Calculated properties

CaLa6Te8 (I4/mmm, No. 139), neutral Ca(i), relative to the pure elements, supercell of 30 atoms; PET-OMat-S (machine-learned potential); formation energy: -1.38 eV
LiScAs2O7 (C2, No. 5), N(O) (site 1 of 4), on 1 of 21 sublattice sites; r²SCAN; a: 6.811 Å; b: 8.569 Å; lattice constant c: 4.875 Å; doped-site bond distance d_avg, averaged over the 2 nearest neighbours: 1.811 Å; change in average atomic volume: 0.588 %
rhodium metal, film, in (0001) orientation,, ca. 13 Å thick, outermost rhodium exchanged for palladium; r²SCAN; vacuum work function: 5.07 eV
NbSiC2 (Pmn2_1, No. 31), (100) surface plane, 4.8 Å thin film; PBEsol; electronic density of states near the Fermi level (within about 0.2 eV): 0.256 states/eV per atom
Rb2CuTaSe4 (Fddd, No. 70), (010) surface plane, 10.4 Å thin film; HSE06; average nearest-neighbor distance ⟨d_NN⟩: 2.659 Å; slab thickness d between the centres of the outermost atoms: 9.683 Å; shortest nearest-neighbor distance: 2.389 Å
cubic Laves phase NbCo2; WC; electronic density of states near the Fermi level (within about 0.4 eV): 1.537 states/eV per atom
LaMoN2 (P4/mmm); r²SCAN; average volume per atom: 14.4 A^3/atom
Na2Li2SnO4 (P-1, No. 2); r²SCAN; a: 3.188 Å; b: 5.686 Å; lattice constant c: 6.328 Å; theoretical density: 3.806 g/cm3; average nearest-neighbor distance ⟨d_NN⟩: 2.036 Å; mean separation ⟨d⟩ between tin and its 6 closest neighbors: 2.112 Å
Au5Sn (R32), Y substituting for Au (next to 10 Au and 2 Sn), 1 in 20; HSE06; electronic density of states near the Fermi level (within about 0.4 eV): 0.267 states/eV per atom
Sc6PtSe2 (P-62m, No. 189), neutral Pt(Sc) (4-fold site), relative to the pure elements, supercell of 27 atoms; HSE06 (remark: doubtful: it includes the strain energy of another functional's geometry); formation energy: -1.30 eV
TiNbWRu (Pmmm, No. 47), neutral W(Nb), relative to the pure elements, supercell of 32 atoms; HSE06 (remark: doubtful: it includes the strain energy of another functional's geometry); formation energy: 0.36 eV
RuRh2NiAl4 (Amm2, No. 38), neutral Ni(Rh) (site 1 of 2), relative to the pure elements, supercell of 32 atoms; MACE-MPA-0 (machine-learned potential); formation energy: 1.03 eV